Calculated properties

According to r2SCAN, Nb₆MoZn (No. 139) has a Zn NQCC (absolute value) of 2.51 MHz and a maximum zinc nuclear quadrupole resonance (NQR) frequency of 0.752 MHz. According to r²SCAN+rVV10, C₁₃H₁₈Cl₂FeN₄O (No. 1) has a number of electrons in occupied 2p states per C atom of 2.6, a band center ε_2p − E_VBM of occupied C states of -7.03 eV, a number of electrons in occupied 2p states per O atom of 4.7, a band center ε_2p − E_VBM of occupied O states of -5.90 eV, a number of electrons in occupied 3p states per Cl atom of 5.7 and a band center ε_3p − E_VBM of occupied Cl states of -3.49 eV. According to r2SCAN, MgRh₂SnO₆ (No. 146) has a rigidity modulus of 90.5 GPa, a tensile modulus of 237 GPa, a Poisson's ratio ν of 0.31, a crystallographic density Dx of 6.78 g/cm3, an incompressibility K of 203 GPa and an elastic anisotropy index Aᵁ of 0.46. According to r2SCAN, Zn₂InGa₉ (No. 191) has a product of resistivity and electron mean free path along the least favourable axis of 9.89 ×10⁻¹⁶ Ω m². At the r2SCAN level, Ag₂ZnIn (No. 99) shows a density of states at the Fermi level of 0.26 per eV per atom. According to r2SCAN, Ca2NBr (R-3m) has a rigidity modulus of 40.4 GPa, a tensile modulus of 99.4 GPa, a Poisson's ratio ν of 0.23, a crystallographic density Dx of 3.55 g/cm3, an incompressibility K of 60.8 GPa and an elastic anisotropy index Aᵁ of 0.19. At the r2SCAN level, Y₂Mg₃Cu₉ (No. 21) shows an interband contribution to ε2 at 0.5 eV of 85, an interband contribution to ε2 at 0.75 eV of 51, an interband contribution to ε2 at 1 eV of 47, an interband contribution to ε2 at 1.25 eV of 34, an interband contribution to ε2 at 1.5 eV of 24 and an interband contribution to ε2 at 2 eV of 11. At the r²SCAN+rVV10 level, Ag₂SbCl₈ (No. 12) shows an unscreened Drude ħω_p of 1.44 eV, a lowest unscreened intraband plasma energy over electric-field directions of 0.08 eV, a lowest plasmon frequency of 0.60 eV, an onset of interband transitions of 0.60 eV, an optical transparency window width ΔE above the plasmon of 0.00 eV and an αs (opaque sample) of 77 %.